DFT-HSE06 run on LaNiGe (space group P63/mmc), (11-20) surface, 8.2 Å thick (remark: doubtful: it includes the strain energy of another functional's geometry) finished: surface energy = 1.3 J/m²
HISS run on Hf2Zn3 (space group Cmcm), (001) surface, 4.2 Å thick (remark: doubtful: it includes the strain energy of another functional's geometry) finished: surface energy = 1.7 J/m²
PET-MAD-S 1.6 (machine-learned potential) run on HfTiInN (space group P-3m1), (11-20) surface, 7.9 Å film finished: surface energy = 1.9 J/m²
DFT-PBEsol run on MgRh2Al (space group P4/mmm), (110) surface, 6.4 Å thick finished: surface energy = 2.1 J/m²
WC run on RhPt3 (space group Pm-3m), (111) surface, 9.0 Å thick (remark: doubtful: it includes the strain energy of another functional's geometry) finished: surface energy = 2.0 J/m²
DFT-PBEsol run on Zr2InAl (space group P4/mmm), (110) surface, 8.6 Å thick finished: surface energy = 1.5 J/m²
DFT-PBEsol run on YNi2Zn4 (space group P42/mnm), (001) surface, 4.0 Å thick finished: surface energy = 1.5 J/m²
SevenNet-0 (machine-learned potential) run on RbCrSe2 (space group P-3m1), (11-20) surface, 7.6 Å film finished: surface energy = 0.3 J/m²
DFT-HSE06 run on Sr2Ni2As2N (space group C2/m), (010) surface, 9.9 Å thick (remark: doubtful: it includes the strain energy of another functional's geometry) finished: surface energy = 0.9 J/m²
WC run on Ti3Mo2 (space group R-3m), (0001) surface, 4.6 Å thick (remark: doubtful: it includes the strain energy of another functional's geometry) finished: surface energy = 2.5 J/m²
DFT-HSE06 run on CdZnS2 (space group I-42d), (110) surface, 4.0 Å film finished: surface energy = 0.3 J/m²
DFT-PBEsol run on 2H-CuAlO2 (space group P63/mmc), (10-10) surface, 12.3 Å thick finished: surface energy = 1.1 J/m²
DFT-PBEsol run on CaMgS2 (space group Cmcm), (001) surface, 13.7 Å thick finished: surface energy = 0.4 J/m²
r2SCAN+rVV10 run on Mg3Ir2Ag (space group P4/mmm), (110) surface, 9.0 Å thick finished: surface energy = 1.8 J/m²
DFT-PBEsol run on Ag8In3 (space group C2/m), (100) surface, 4.5 Å thick finished: surface energy = 1.1 J/m²
LAK run on AgSnSb (space group F-43m), (110) surface, 4.8 Å thick (remark: doubtful: it includes the strain energy of another functional's geometry) finished: surface energy = 0.3 J/m²
PBEsol+D3(BJ) run on AlSiP3 (space group Pnma), (100) surface, 8.8 Å thick (remark: doubtful: it includes the strain energy of another functional's geometry) finished: surface energy = 1.2 J/m²
DFT-PBEsol run on MgZrNi2Bi2 (space group I-42d), (110) surface, 4.4 Å thick finished: surface energy = 1.2 J/m²
DFT-HSE06 run on IrCu3 (space group P63/mmc), (10-10) surface, 4.5 Å thick (remark: doubtful: it includes the strain energy of another functional's geometry) finished: surface energy = 1.4 J/m²
EAM (force field) run on Pt3Ni7 (space group Pmm2), (110) surface, 8.4 Å thick finished: surface energy = 2.1 J/m²
DFT-HSE06 run on Mg2CuAs2O8 (space group P-1), (001) surface, 6.2 Å film finished: surface energy = 0.4 J/m²
DFT-r2SCAN run on MgZr5Zn4 (space group P4/mmm), (101) surface, 13.0 Å film finished: surface energy = 1.8 J/m²
DFT-r2SCAN run on NaPSe3 (space group C2/m), (010) surface, 11.5 Å thick finished: surface energy = 0.2 J/m²
WC run on CoPSe (space group Pbca), (001) surface, 16.6 Å thick (remark: doubtful: it includes the strain energy of another functional's geometry) finished: surface energy = 0.9 J/m²
DFT-PBEsol run on Ca3NiAl3Si2 (space group P-62m), (10-10) surface, 5.9 Å thick finished: surface energy = 1.3 J/m²
DFT (LDA) run on AuCuSnBi (space group P3m1), (11-20) surface, 8.7 Å film (remark: doubtful: it includes the strain energy of another functional's geometry) finished: surface energy = 0.8 J/m²
DFT (LDA) run on La2TaN3O (space group Immm), (100) surface, 5.9 Å thick (remark: doubtful: it includes the strain energy of another functional's geometry) finished: surface energy = 1.7 J/m²
PET-OMat-S (machine-learned potential) run on Co2Pt4CuAl (space group Cm), (010) surface, 5.4 Å thick finished: surface energy = 1.8 J/m²
DFT-HSE06 run on Fe4Pd3Ni (space group C2/m), (010) surface, 6.8 Å thick (remark: doubtful: it includes the strain energy of another functional's geometry) finished: surface energy = 1.7 J/m²
DFT (LDA) run on β-cristobalite-type GeO2 (space group I-42d), (110) surface, 9.0 Å thick (remark: doubtful: it includes the strain energy of another functional's geometry) finished: surface energy = 1.6 J/m²
r2SCAN+SOC run on Ta3WMo2 (space group Cmmm), (100) surface, 11.5 Å film finished: surface energy = 2.8 J/m²
DFT-HSE06 run on Ba2SnGe (space group Amm2), (010) surface, 5.2 Å film (remark: doubtful: it includes the strain energy of another functional's geometry) finished: surface energy = 0.6 J/m²